We ran PET-OMat-S (machine-learned potential) on La2 Ni17 (space group R-3m) and found that its mean atomic volume is 12.9 Å3/atom.
When Ca2 Hf2 O3 S3 (space group Fmm2) (on the lattice of Ca2Ti2S3O3) is calculated with r2SCAN (remark: doubtful), the hole effective mass (harmonic mean over directions) is 2.532 m₀.
We ran r2SCAN+D3(BJ) on C6 N6 O3 (space group P2_1) (+0.75% biaxial strain in the (001) plane) (remark: doubtful: the cell may not be fully relaxed) and found that its average electron effective mass is 2.69 m₀.
We ran PBEsol on Li7 Pt1 (space group Fm-3m) (+3% biaxial strain in the (001) plane) and found that its mean atomic volume is 15.3 Å3/atom.
When Nb1 Si1 (space group Cmmm) is calculated with r2SCAN, the mean atomic volume is 15.7 Å3/atom.
We ran vdW-DF3-opt2 on Ge3 Se1 Te2 (space group P3m1) and found that its hole effective mass (harmonic mean over directions) is 0.206 m₀.
When Sn2Ge5Se7 (space group R-3m) (+3% biaxial strain in the (0001) plane, other dimensions held) is calculated with r2SCAN, the ⟨dNN⟩ is 2.913 Å, the min. Ge–1NN distance is 2.881 Å and the distance from Ge to its farthest first-shell neighbor is 2.891 Å.
We ran SevenNet-0 (machine-learned potential) on Ag4 Cu3 Ir1 (space group C2/m) and found that its K0 is 117 GPa.
When Ni4 Si3 Sr2 (space group I-4m2) is calculated with LDA, the calculated electronic band gap is 0.00 eV.
When Al2 In3 P5 (space group C2/m) (+2.4% biaxial strain in the (001) plane) is calculated with PET-OMat-S (machine-learned potential), the mean atomic volume is 19.7 Å3/atom.
We ran PET-OMat-S (machine-learned potential) on RuPt2NiAl4 (space group Cmmm) (-2% biaxial strain in the (010) plane) and found that its elastic strain energy is 5.554 meV/atom and its mean in-plane stress (negative in compression) is -3.386 GPa.
We ran r2SCAN+SOC on Au1 Ca2 In4 Li1 (space group Amm2) (on the lattice of Sr2LiAuIn4) and found that its calculated electronic band gap is 0.00 eV.
We ran LDA on C2H6Se6 (space group P2_1/c) and found that its hole effective mass (harmonic mean over directions) is 1.845 m₀.
We ran r2SCAN on In6 O12 W1 (space group R-3) (+2.4% biaxial strain in the (10-10) plane, other dimensions held) and found that its average electron effective mass is 0.25 m₀.
We ran LDA on V3CuN (space group Pm-3m) (on the lattice of Co3CuN) and found that its DOS within ~0.2 eV of EF is 0.790 states/eV per atom, its Hill shear modulus is 168.8 GPa, its VRH-averaged elastic modulus E is 451.9 GPa, its elastic tensor component C11 is 818.1 GPa, its elastic tensor component C12 is 292.9 GPa and its elastic tensor component C44 is 124.6 GPa.
When Ag4 Ba3 La1 (space group R-3m) is calculated with PET-OMAD-S (machine-learned potential), the Hill shear modulus is 11.35 GPa, the VRH-averaged elastic modulus E is 30.33 GPa, the elastic tensor component C11 is 49.05 GPa, the elastic tensor component C12 is 23.75 GPa, the elastic tensor component C13 is 22.01 GPa and the elastic tensor component C33 is 43.90 GPa.
When Cs1 O4 Rb2 Rh1 (space group I-4m2) (-3% uniaxial strain along [001], other dimensions held) is calculated with r2SCAN, the largest local magnetic moment (spin contribution) is 0.929 Bohr magnetons, the elastic strain energy is 2.844 meV/atom and the uniaxial stress (+ tensile, − compressive) is -1.285 GPa.
We ran mBJ on Ca3MgO12 (space group C2) and found that its average electron effective mass is 2.33 m₀.
We ran AM05 on Na2 Se4 Si1 Zn1 (space group I-4) (at 2 GPa) and found that its hole effective mass (harmonic mean over directions) is 0.508 m₀.
We ran RPA@r2SCAN on Co2 Ge4 Ti3 (space group C2/m) (remark: doubtful: it includes the strain energy of another functional's geometry) and found that its formation energy from the elements is -0.42 eV atom⁻¹.
We ran PBEsol+DMFT on Cu2 Fe3 Ir3 (space group Cmmm) (-3.6% biaxial strain in the (001) plane, other dimensions held) and found that its max. long-lived d moment (PM state) is 2.115 Bohr magnetons and its largest instantaneous d-shell magnetic moment is 2.476 Bohr magnetons.
When Hf1 Mg1 O1 Sc2 (space group P4/mmm) is calculated with MACE-MPA-0 (machine-learned potential), the K0 is 99 GPa.
When B1 Ga1 Zr2 (space group R-3m) (-1% biaxial strain in the (11-20) plane) is calculated with HSE06, the calculated electronic band gap is 0.00 eV.
When Br10 Cs1 P2 Rb3 (space group Pmm2) is calculated with BEEF-vdW, the calculated minimum direct band gap is 2.528 eV.